| Compound | Space group | Case | Functional | Remark | Result | lab value |
|---|---|---|---|---|---|---|
| Al2Ni3PdZr2 | P3m1, trigonal | - | PET-OMat-S (machine-learned potential) | - | bulk modulus K 144 GPa | - |
| TaNb3Au8 | Immm | - | r²SCAN+SOC | - | D(E) averaged from about 0.4 eV below to about 0.4 eV above E_F 0.324 states/eV per atom | - |
| Mg3O8Si2Sn | C2/m, monoclinic | - | DFT-HSE06 | - | computed energy gap 3.21 eV | - |
| AgCu7 | Fm-3m | - | WC | - | bulk modulus K 158 GPa | - |
| AsO16P2SbSc4 | Immm, orthorhombic | - | DFT-r2SCAN | - | strong-absorption onset (α = 10 μm⁻¹) 5.072 eV; reflectance (589 nm) 12.68 %; index of refraction n for 589 nm light 2.106; 589 nm extinction coefficient 0.004; index of refraction n for 193 nm light 2.351; 193 nm extinction coefficient 0.880 | - |
| Ag2HgGeSe4 | Pmn21 | +2% biaxial strain in the (001) plane, other dimensions held | PET-OMat-S (machine-learned potential) | - | strain energy per atom 6.270 meV/atom; average in-plane stress (tensile positive) 1.748 GPa | - |
| LaMn2 | Fd-3m, cubic | - | DFT (LDA) | not the ground state | magnetization M 0.96 μ_B/atom | - |
| MnSi | Pm-3m, cubic | - | DFT (LDA) | - | formation energy -0.46 eV atom⁻¹ | MnSi (P213): formation enthalpy -14.48 kcal/mol (298 K) |